DFT results

Crystal	Space group	System	Theory	Remark	Enthalpy relative to the NiAs-type phase [meV/atom]
MnS	P4/nmm	at 2 GPa	r²SCAN	doubtful: it includes the strain energy of another functional's geometry	94.91
cubic MoC	Fm-3m	at 10 GPa	PET-MAD-S 1.6 (machine-learned potential)	-	84.65